Computed values

Formula & Symmetry & System & Method & Remark & Surface energy γ [J/m^2] & lab value \\
\hline
TiO2(B) & - & (001) face, 12.5 Å film & MACE-MPA-0 (machine-learned potential) & - & 0.3 & TiO2 (rutile, P42/mnm): mean surface energy 2.2 J/m² (surface enthalpy) \\
Ni2BaPAs & I4mm, #107 & (100) face, 4.0 Å film & PET-OMat-S (machine-learned potential) & - & 0.6 & - \\
ZnRhIrGe & F-43m, #216 & (110) face, 6.5 Å film & PW91 & doubtful: it includes the strain energy of another functional's geometry & 1.1 & - \\
TiSi & Cmmm, #65 & (010) face, 10.3 Å film & revPBE & - & 1.1 & - \\
NiRuSi2 & Pmn21, #31 & (100) face, 9.0 Å film & PET-OMat-S (machine-learned potential) & - & 1.8 & - \\
CrB-type ZrSi & - & (110) face, 10.5 Å film & PBEsol & - & 2.6 & - \\
GeZrO4 & Cmmm, #65 & (100) face, 13.2 Å film & PBE & - & 0.7 & - \\
SnSeS & Imma & (110) surface, 5.3 Å film & PBEsol & - & 0.3 & - \\